compound & system & method & remark & result \\
\hline
a shorted capacitor of tetragonal (P4mm) KNbO3 (001) between Ir(001) electrodes & 16 cation planes thick, ending in NbO2 below and KO above, fcc Ir strained to fit the film, abrupt single-domain model, polarized toward the top interface, planes counted from the interface that the polarization points away from & r²SCAN+rVV10 & not checked against measurements & layer-resolved out-of-plane cation–anion polar shift (cation layer 7) 0.15 Å; layer-resolved out-of-plane cation–anion polar shift (cation layer 8) 0.09 Å; layer-resolved out-of-plane cation–anion polar shift (cation layer 9) 0.15 Å; layer-resolved out-of-plane cation–anion polar shift (cation layer 10) 0.09 Å; layer-resolved out-of-plane cation–anion polar shift (cation layer 11) 0.15 Å; layer-resolved out-of-plane cation–anion polar shift (cation layer 12) 0.09 Å \\
a shorted capacitor of tetragonal (P4mm) KNbO3 (001) between Fe(001) electrodes & 17 cation planes thick, ending in KO, bcc Fe strained to fit the film, abrupt single-domain model, planes counted from the interface that the polarization points away from & r²SCAN+rVV10 & not checked against measurements & layer-resolved out-of-plane cation–anion polar shift (cation layer 7) 0.05 Å; layer-resolved out-of-plane cation–anion polar shift (cation layer 8) 0.10 Å; layer-resolved out-of-plane cation–anion polar shift (cation layer 9) 0.06 Å; layer-resolved out-of-plane cation–anion polar shift (cation layer 10) 0.10 Å; layer-resolved out-of-plane cation–anion polar shift (cation layer 11) 0.05 Å; layer-resolved out-of-plane cation–anion polar shift (cation layer 12) 0.10 Å \\
wurtzite-phase Al₀.₆₇Sc₀.₃₃N (0001) layer between two grounded Ti-terminated TiN (111) contacts & 8 cation planes thick, ordered alloy with zigzag chains of the rarer cation, rock-salt TiN strained to fit the film, single domain, with Al in place of the metal of the electrode's first plane at its top interface, polarized toward the top interface, planes counted from the interface that the polarization points away from & r²SCAN+rVV10 & not checked against measurements; the electrode is strained by up to 5.6% & layer-resolved out-of-plane cation–anion polar shift (cation layer 7) 0.52 Å; layer-resolved out-of-plane cation–anion polar shift (cation layer 8) 0.58 Å \\
Mo(110)/wz-Al₀.₆₇Sc₀.₃₃N(0001)/Mo(110) heterostructure under short-circuit conditions & 8 cation planes thick, ordered alloy with zigzag chains of the rarer cation, bcc Mo strained to fit the film, abrupt single-domain model, with 1/3 N removed and 1/3 O added for each outermost cation at its top interface, polarized toward the top interface, planes counted from the interface that the polarization points away from & r²SCAN+rVV10 & not checked against measurements & layer-resolved out-of-plane cation–anion polar shift (cation layer 7) 0.49 Å \\
shorted capacitor of wurtzite Al0.67Sc0.33N (0001) on Pt(111) and under W-ended WN(0001) & 8 cation planes thick, ordered alloy with zigzag chains of the rarer cation, fcc Pt and NiAs-type WN strained to fit the film, abrupt single-domain model, polarized toward the top interface, planes counted from the interface that the polarization points away from & r²SCAN+rVV10 & not checked against measurements & layer-resolved out-of-plane cation–anion polar shift (cation layer 7) 0.49 Å; layer-resolved out-of-plane cation–anion polar shift (cation layer 8) 0.53 Å \\
shorted BaTiO₃-based FeCAP (P4mm phase, (001) orientation) with Pt(001) electrodes & 17 cation planes thick, ending in TiO2, fcc Pt strained to fit the film, abrupt single-domain model, with Hf in place of all the outermost cations at its top interface, polarized toward the top interface, reached by spontaneous reversal from the opposite polarity, planes counted from the interface that the polarization points away from & r²SCAN+rVV10 & not checked against measurements & layer-resolved out-of-plane cation–anion polar shift (cation layer 7) 0.15 Å; layer-resolved out-of-plane cation–anion polar shift (cation layer 8) 0.13 Å; layer-resolved out-of-plane cation–anion polar shift (cation layer 9) 0.15 Å; layer-resolved out-of-plane cation–anion polar shift (cation layer 10) 0.14 Å; layer-resolved out-of-plane cation–anion polar shift (cation layer 11) 0.15 Å; layer-resolved out-of-plane cation–anion polar shift (cation layer 12) 0.13 Å \\
shorted capacitor of wurtzite Al0.67Sc0.33N (0001) on Pt(111) and under Zr-ended ZrN(111) & 8 cation planes thick, ordered alloy with zigzag chains of the rarer cation, fcc Pt and rock-salt ZrN strained to fit the film, abrupt single-domain model, polarized toward the top interface, planes counted from the interface that the polarization points away from & r²SCAN+rVV10 & not checked against measurements & layer-resolved out-of-plane cation–anion polar shift (cation layer 7) 0.45 Å; layer-resolved out-of-plane cation–anion polar shift (cation layer 8) 0.42 Å \\